Computed values

crystal, case, theory, remark, "binding energy (positive if bound) relative to interstitial H 5.8 Å into the amorphous InGaZn4O7, Fermi level at the VBM of amorphous InGaZn4O7 [eV]", "E_bind (> 0 if bound) relative to interstitial H 5.8 Å into amorphous InGaZn4O7, EF at CBM (a-InGaZn4O7) [eV]"
oxygen-vacancy–hydrogen complex near the interface of an amorphous HfO2 film on amorphous InGaZn4O7, "a-InGaZn4O7 side of interface 1, d = 0.6 Å", hybrid DFT (HSE06), one site in one model; the defect moves or rebonds away from this site; a lower state of another sort isn't counted; a lower structure may be missing; the passivant doesn't stay bonded at the defect; a nearby site is lower; includes a wider rearrangement of the stack; its depth differs with its charge; not checked against measurements, 1.18, 1.18